With TM, we obtain for SnZnRhIr (110) (F-43m) (4.4 Å thick film) (remark: doubtful) an electronic DOS in a window of about ±0.2 eV centered on the Fermi energy of 0.668 states/eV per atom.
With LDA, we obtain for IrZrBa (100) (P4/nmm) (14.0 Å thick film) an electronic DOS in a window of about ±0.2 eV centered on the Fermi energy of 1.116 states/eV per atom.